Computed values

Heusler Co$_{2}$FeGa, (3 3 1) surface; r²SCAN; surface energy per unit area 2.45 J m⁻²
TlAgZn$_{2}$Se$_{4}$ (space group I-42m, #121), (1 0 2) surface; r²SCAN; surface energy per unit area 0.34 J m⁻²
Ag8Mn7ThF48 (space group P-1); r²SCAN+U; bulk elastic modulus 29 GPa
BaLa2Sc2Si2S (space group P4/mmm); a learned potential, on a structure that the potential relaxed and DFT didn't; MLIP-relaxed volume (no DFT relaxation) 27.05 Å³/atom; MLIP formation energy (MLIP-relaxed structure, no DFT relaxation) -1.052 eV per atom; energy relative to competing phases from a machine-learning potential, on a geometry optimized with the potential but not with DFT 52 meV per atom
CsY2Sc2GeS4 (space group R-3m), (0001) surface; r²SCAN; surface energy per unit area 0.35 J m⁻²
Na15W4O20 (space group P-1); r²SCAN+U (remark: the magnetic order is undecided); highest magnetic moment on any atom 0.58 μB
lead pyrotantalate (Pb$_{2}$Ta$_{2}$O$_{7}$) (space group Cmc2$_{1}$, #36), (1 3 0) surface; r²SCAN+rVV10; surface energy per unit area 0.94 J m⁻²
Be$_{4}$TiN$_{4}$ (space group P2/c, #13); HSE06; calculated band gap E$_{g}$ 2.36 eV